First-principles data

compound & space group & case & theory & remark & result \\
\hline
rutile SnO$_2$ & - & tantalum interstitial ($\mathrm{Ta_{i}}$), each chemical potential set to the energy per atom of the pure element & rev-vdW-DF2 with HSE06 band edges & a lower state may be missing; an unsure finite-size correction; not checked against measurements & formation energy with Fermi level in mid gap -3.98 eV; most stable charge with Fermi level in mid gap 5 e \\
cubic diamond (C) & - & substitutional oxygen ($\mathrm{O_{C}}$), each chemical potential set to the energy per atom of the pure element & rev-vdW-DF2 with HSE06 band edges & a lower state may be missing; not checked against measurements & formation energy with Fermi level in mid gap 5.22 eV; most stable charge with Fermi level in mid gap 0.00 e \\
GeSi3 & P-4m2 & S on Ge's site, an ordered alloy, with the pure elements as reservoirs & r2SCAN with HSE06 band edges & not checked against measurements & formation energy with Fermi level in mid gap 1.24 eV; most stable charge with Fermi level in mid gap 1 e \\
alpha-As$_2$Te$_3$ & - & tin replacing tellurium ($\mathrm{Sn_{Te}}$), 4i lattice site bonded to 3 As, mean bond length 2.80 Å, formation energies referenced to the elements in their standard phases & r2SCAN+rVV10 with HSE06 band edges & not checked against measurements & formation energy with Fermi level in mid gap 1.07 eV; most stable charge with Fermi level in mid gap -1 e \\
sinoite (Si$_2$ON$_2$) & - & molybdenum interstitial ($\mathrm{Mo_{i}}$), each chemical potential set to the energy per atom of the pure element & rev-vdW-DF2 with HSE06 band edges & a lower state may be missing; not checked against measurements & formation energy with Fermi level in mid gap 6.37 eV; most stable charge with Fermi level in mid gap 1 e \\
monoclinic ZrO2 & P21/c & Al on Zr's site, with the pure elements as reservoirs & HSE06 & a hybrid suits this metal reservoir poorly; not checked against measurements & formation energy with Fermi level in mid gap 3.84 eV; most stable charge with Fermi level in mid gap -1 e; formation energy with Fermi level at valence band top (charge +1) 3.81 eV; formation energy with Fermi level at valence band top (charge -1) 6.48 eV \\
In$_3$AlAs$_4$ & #215 & nickel interstitial ($\mathrm{Ni_{i}}$), ordered alloy, elemental reference states for all atomic chemical potentials & rev-vdW-DF2 with HSE06 band edges & a lower state may be missing; not checked against measurements & formation energy with Fermi level in mid gap 1.30 eV; most stable charge with Fermi level in mid gap 0.00 e \\
ferroelectric LiNbO$_3$ & - & phosphorus replacing lithium ($\mathrm{P_{Li}}$), each chemical potential set to the energy per atom of the pure element & HSE06 & not checked against measurements & formation energy with Fermi level in mid gap -0.46 eV; most stable charge with Fermi level in mid gap 4 e; formation energy with Fermi level at valence band top (charge +4) -10.92 eV; formation energy with Fermi level at valence band top (charge +2) -3.54 eV; formation energy with Fermi level at valence band top (charge +1) 0.90 eV; formation energy with Fermi level at valence band top (charge 0) 5.82 eV \\
B4C & Cm & interstitial Zn, with the pure elements as reservoirs & r2SCAN with HSE06 band edges & a lower state may be missing; not checked against measurements & formation energy with Fermi level in mid gap 5.42 eV; most stable charge with Fermi level in mid gap 2 e \\
alpha-GeTe & #160 & strontium replacing germanium ($\mathrm{Sr_{Ge}}$), each chemical potential set to the energy per atom of the pure element & r2SCAN+rVV10 with HSE06 band edges & not checked against measurements & formation energy with Fermi level in mid gap -3.05 eV; most stable charge with Fermi level in mid gap 0.00 e \\
zinc-blende AlAs & F-43m & In on Al's site, with the pure elements as reservoirs & r2SCAN with HSE06 band edges & not checked against measurements & formation energy with Fermi level in mid gap 0.59 eV; most stable charge with Fermi level in mid gap 0.00 e \\
4H-SiC & P63mc & interstitial Mn, with the pure elements as reservoirs & r2SCAN with HSE06 band edges & a lower state may be missing; not checked against measurements & formation energy with Fermi level in mid gap 5.00 eV; most stable charge with Fermi level in mid gap 1 e \\
zinc-blende GeSi & - & zinc replacing germanium ($\mathrm{Zn_{Ge}}$), each chemical potential set to the energy per atom of the pure element & rev-vdW-DF2 with HSE06 band edges & not checked against measurements & formation energy with Fermi level in mid gap 1.32 eV; most stable charge with Fermi level in mid gap -2 e \\
HfZrO4 & P-1 & Ta on Hf's site, an ordered alloy, with the pure elements as reservoirs & rev-vdW-DF2 with HSE06 band edges & not checked against measurements & formation energy with Fermi level in mid gap 1.49 eV; most stable charge with Fermi level in mid gap 1 e \\
Ge4Se3S & P-1 & B on Ge's site, an ordered alloy, on the 2i site with 3 Se neighbours at a mean 2.55 Å, with the pure elements as reservoirs & r2SCAN+rVV10 with HSE06 band edges & not checked against measurements & formation energy with Fermi level in mid gap 1.44 eV; most stable charge with Fermi level in mid gap 1 e \\
anatase (TiO$_2$) & - & silicon replacing titanium ($\mathrm{Si_{Ti}}$), each chemical potential set to the energy per atom of the pure element & r2SCAN with HSE06 band edges & not checked against measurements & formation energy with Fermi level in mid gap 2.00 eV; most stable charge with Fermi level in mid gap 0.00 e \\